{"formula": "beta-Si3N4", "sg": "P63/m", "case": "-1.5% biaxial strain in the (0001) plane", "xc": "GGA-PBE", "out-of-plane strain normal to (0001) [%]": 0.663}
{"formula": "Hf2CN", "sg": "R-3m, #166", "case": "+0.5% biaxial strain in the (0001) plane", "xc": "GGA-PBEsol", "out-of-plane strain normal to (0001) [%]": -0.304}
{"formula": "Hf2CSi", "sg": "R-3m, #166", "case": "+1% biaxial strain in the (0001) plane", "xc": "GGA-PBE", "out-of-plane strain normal to (0001) [%]": -0.943}
{"formula": "GeBiGa3Te7", "sg": "P3m1, #156", "case": "+1.5% biaxial strain in the (0001) plane", "xc": "r2SCAN+rVV10", "out-of-plane strain normal to (0001) [%]": -1.534}
{"formula": "Co5PdNi4", "sg": "P3m1", "case": "-0.75% biaxial strain in the (0001) plane", "xc": "GGA-PBEsol", "out-of-plane strain normal to (0001) [%]": 0.486}
{"formula": "WMoSSe3", "sg": "P3m1, #156", "case": "-3% biaxial strain in the (0001) plane", "xc": "PBE+D3(BJ)", "out-of-plane strain normal to (0001) [%]": 1.187}
{"formula": "FeNiHf2O6", "sg": "R3, #146", "case": "+3% biaxial strain in the (0001) plane", "xc": "GGA-PBEsol", "out-of-plane strain normal to (0001) [%]": -2.944}
{"formula": "CdI2-type hafnium diselenide", "case": "-2% biaxial strain in the (0001) plane", "xc": "PBE+D3(BJ)", "out-of-plane strain normal to (0001) [%]": 0.722}
{"formula": "KBiTe2", "sg": "R-3m", "case": "-0.8% biaxial strain in the (0001) plane", "xc": "GGA-PBE", "out-of-plane strain normal to (0001) [%]": 0.681}
{"formula": "Li2TaNbO6", "sg": "R3, #146", "case": "+1.5% biaxial strain in the (0001) plane", "xc": "GGA-PBE", "out-of-plane strain normal to (0001) [%]": -0.376}
{"formula": "LaLuSc2O6", "sg": "P-3m1, #164", "case": "+1% biaxial strain in the (0001) plane", "xc": "r²SCAN", "out-of-plane strain normal to (0001) [%]": -1.037}
{"formula": "InGaO3", "sg": "R3c, #161", "case": "-1.5% biaxial strain in the (0001) plane", "xc": "GGA-PBEsol", "out-of-plane strain normal to (0001) [%]": 1.386}
{"formula": "InGaPSb", "sg": "P3m1, #156", "case": "+2.4% biaxial strain in the (0001) plane", "xc": "GGA-PBEsol", "out-of-plane strain normal to (0001) [%]": -1.023}
{"formula": "WMoTe4", "sg": "P-6m2, #187", "case": "+4.5% biaxial strain in the (0001) plane", "xc": "rev-vdW-DF2", "out-of-plane strain normal to (0001) [%]": -2.207}
{"formula": "In3GaTe2Se2", "sg": "P3m1, #156", "case": "+0.8% biaxial strain in the (0001) plane", "xc": "r2SCAN+D3(BJ)", "out-of-plane strain normal to (0001) [%]": -0.533}
{"formula": "LuNbSe4", "sg": "P-6m2, #187", "case": "-1% biaxial strain in the (0001) plane", "xc": "PBE+D3(BJ)", "out-of-plane strain normal to (0001) [%]": 0.722}
{"formula": "La2O2Se (lanthanum oxyselenide)", "sg": "P-3m1, #164", "case": "-2% biaxial strain in the (0001) plane", "xc": "GGA-PBE", "out-of-plane strain normal to (0001) [%]": 1.644}
{"formula": "Ga5P3As2", "sg": "R3m, #160", "case": "-2.25% biaxial strain in the (0001) plane", "xc": "GGA-PBE", "out-of-plane strain normal to (0001) [%]": 0.977}
{"formula": "Ge9Si", "sg": "R3m, #160", "case": "-1.2% biaxial strain in the (0001) plane", "xc": "GGA-PBEsol", "out-of-plane strain normal to (0001) [%]": 0.455}
{"formula": "InGa3S4", "sg": "P3m1", "case": "+1% biaxial strain in the (0001) plane", "xc": "r2SCAN+D3(BJ)", "out-of-plane strain normal to (0001) [%]": -0.574}
{"formula": "NbTaN2", "sg": "P-6m2, #187", "case": "-0.5% biaxial strain in the (0001) plane", "xc": "GGA-PBE", "out-of-plane strain normal to (0001) [%]": 0.271}
{"formula": "HfVSe4", "sg": "P-3m1, #164", "case": "-2% biaxial strain in the (0001) plane", "xc": "PBE+D3(BJ)", "out-of-plane strain normal to (0001) [%]": 1.138}
{"formula": "GeSi2", "sg": "P-3m1, #164", "case": "-3.6% biaxial strain in the (0001) plane", "xc": "GGA-PBEsol", "out-of-plane strain normal to (0001) [%]": 1.838}
{"formula": "WS2 (tungsten disulfide)", "sg": "P63/mmc, #194", "case": "+0.5% biaxial strain in the (0001) plane", "xc": "PBE+D3(BJ)", "out-of-plane strain normal to (0001) [%]": -0.161}